First-principles data

crystal & space group & case & functional & remark & surface energy [J/m2] \\
\hline
B4 Fe3 Mn1 Pt1(112) surface & P4₂mc, no. 105 & - & DFT (r2SCAN) & - & 1.91 \\
Co2 Sb1 Te1(101̄0) surface & P6̄m2, no. 187 & - & DFT (r2SCAN) & - & 0.78 \\
zinc tin antimonide (ZnSnSb₂) & I4̄2d, no. 122 & (102) surface plane & r2SCAN+rVV10 & - & 0.68 \\
Ge2 S5 Sb2(0001) surface & P3̄m1, no. 164 & - & r2SCAN+rVV10 & - & 0.14 \\
Na1 P1 Sr1(112̄0) surface & P6̄2m, no. 189 & - & DFT (r2SCAN) & may be polar & 0.77 \\
H2 In1 O4 Rh1(101) surface & Pm, no. 6 & - & r2SCAN+rVV10 & may be polar & 1.49 \\
phosphorus triiodide (PI₃) & P6₃, no. 173 & (101̄2) surface plane & DFT (r2SCAN) & may be polar & 0.11 \\
Fe4 Li1 N4(221) surface & P4̄3m, no. 215 & - & DFT (r2SCAN) & - & 0.83 \\
FeGaO3 & P63/mmc & (21-30) surface & r2SCAN+U & - & 1.15 \\
F21 Rb5 Zr4(102) surface & P2₁, no. 4 & - & r2SCAN+rVV10 & perhaps lowered by a distortion & 0.38 \\
B3 C3 Li2 Na1(100) surface & Pnma, no. 62 & - & DFT (r2SCAN) & - & 1.01 \\
I2 Na5 P1(101̄1) surface & R3̄m, no. 166 & - & DFT (r2SCAN) & - & 0.23 \\
Cs2 F6 Rb1 Sc1(100) surface & Fm3̄m, no. 225 & - & DFT (r2SCAN) & - & 0.33 \\
C1 Mg19 N9 S2 Sb1(101̄0) surface & P6₃/mmc, no. 194 & - & DFT (r2SCAN) & - & 1.17 \\
Cr3 N1 Zn1(111) surface & P4̄m2, no. 115 & - & DFT (r2SCAN) & - & 1.98 \\
Na4CdO3 & P21/c & (012) surface & r2SCAN+rVV10 & - & 0.72 \\
N4 Ti3 V1(100) surface & Pm3̄m, no. 221 & - & DFT (r2SCAN) & - & 1.51 \\
Ba1 Mg1 P2(111) surface & Pnma, no. 62 & - & r2SCAN+rVV10 & perhaps lowered by a distortion & 0.72 \\
Ba2 Mn2 O5(101̄) surface & C2, no. 5 & - & DFT (r2SCAN) & - & 1.00 \\
Bi1 Na1 Sn2 Te4(210) surface & P4/mmm, no. 123 & - & r2SCAN+rVV10 & - & 0.36 \\
Co2 In1 Ti1(101̄2) surface & P6₃/mmc, no. 194 & - & DFT (r2SCAN) & - & 1.71 \\
Heusler Co₂MnSi(110) surface & - & - & r2SCAN+rVV10 & - & 2.74 \\
orthorhombic neodymium orthoferrite(012) surface & - & - & DFT (r2SCAN) & - & 1.38 \\
Gd2 Ni2 O5(102) surface & P4/mmm, no. 123 & - & r2SCAN+U & perhaps lowered by a distortion & 0.74 \\
TiGeSb2S6 & P6322 & (10-13) surface & r2SCAN+rVV10 & perhaps lowered by a distortion & 0.23 \\
Al2 F11 H1 K2 Mg2 O1(001) surface & P2₁2₁2₁, no. 19 & - & DFT (r2SCAN) & - & 0.56 \\
F4 Mn1 V1(100) surface & Cmmm, no. 65 & - & r2SCAN+U & - & 0.60 \\
Cu1 Ge1 Mn4(110) surface & P4/mmm, no. 123 & - & DFT (r2SCAN) & - & 1.10 \\
Mn1 Mo3(201) surface & P4/mmm, no. 123 & - & DFT (r2SCAN) & - & 2.85 \\
Ti6Co16Si7 & Fm-3m & (111) surface & DFT (r2SCAN) & - & 2.43 \\
CuFe2GeC2O4F12 & C2/c & (001) surface & r2SCAN+U+rVV10 & may be polar & 0.65 \\
ludwigite (Mg₂FeO₂(BO₃)) & - & (111) surface plane & r2SCAN+U & - & 1.35 \\